First-principles data

| Compound | Space group | System | expt. | Functional | Remark | Result |
|---|---|---|---|---|---|---|
| shandite-type Pd3S2Tl2 | - | - | - | PET-OMAD-S (machine-learned potential) | - | E_f -0.39 eV atom⁻¹ |
| Ca6As3O2 | Fmmm | P substituting for As (8-fold site), 1 in 9 | - | HISS | - | electronic density of states near the Fermi level (within about 0.4 eV) 0.437 states/eV per atom |
| monoclinic AgBa2In2 | C2/m, #12 | thallium atom occupying an indium lattice site (3-fold site), 1/12 substitution | - | r²SCAN | - | ΔE_sub 0.21 eV |
| orthorhombic Co3Cu3Ni | Imm2, #44 | - | - | EAM (force field) | - | V/N 11.4 Å3/atom |
| monoclinic S2Sc6Se3Si | C2/m, #12 | titanium atom occupying a scandium lattice site (site 2 of 2), 1/18 substitution | - | GGA-PBEsol | - | ΔE_sub 1.30 eV |
| hexagonal CaInZn(10-10) surface | P-62m, #189 | 6.3 Å thick layer | - | vdW-DF2 | doubtful: it includes the strain energy of another functional's geometry | surface energy σ 0.60 J/m^2 |
| triclinic O7P2V | P1, #1 | - | - | HSE | - | length of lattice vector a 4.347 Å; b-axis length 15.58 Å; unit-cell edge length c 8.092 Å |
| MgBiO3 | R-3 | (11-20) surface, 11.1 Å film | - | r²SCAN | - | electron affinity 4.66 eV |
| AlGdO3 perovskite | Pnma, #62 | - | ordered moment 6.1 μB (for Gd, below 0.83 of the Néel temperature, neutron diffraction) | r²SCAN | - | largest on-site spin moment 6.926 Bohr magnetons |
| Rb3LuF6 | C2/m | Br substituting for F (3-fold site), 1 in 18 | - | GGA-PBEsol | - | ΔE_sub 2.29 eV |
| HfZrTaWSi2 | Pmn21 | - | - | GGA-PBEsol | - | electronic density of states near the Fermi level (within about 0.4 eV) 0.290 states/eV per atom; Hf2TaWSi2–Zr2TaWSi2 mixing energy (Pmn21 endmembers as reference) -0.134 meV/atom |
| 3R beta-CCuNS | R3m, #160 | platinum atom occupying a copper lattice site, 1/8 substitution | - | r²SCAN+rVV10 | doubtful: a missing or small moment may come from starting with too little spin, or none | calculated energy separation between the highest filled and lowest empty states 0.000 eV |
| tetragonal Co3Hf2Zr(110) surface | P4/mmm, #123 | 4.4 Å thick layer | - | GGA-PBEsol | - | mean nearest-neighbour distance 2.474 Å; slab thickness between the outermost nuclei 2.324 Å; minimum atomic pair distance r_min 2.466 Å |
| monoclinic Ag6BaIn6 | C2/m, #12 | - | - | DFT-LDA | - | electronic density of states near the Fermi level (within about 0.4 eV) 0.327 states/eV per atom |
| cubic La4Sn3 | I-43d, #220 | neutral tin monovacancy, 28-atom simulation cell, Sn-rich chemical potentials | - | GGA-PBEsol | - | defect formation energy 2.82 eV |
| Rb2TeCl6 | I4/m | - | - | GGA-PBEsol | - | electron effective mass 0.60 mₑ |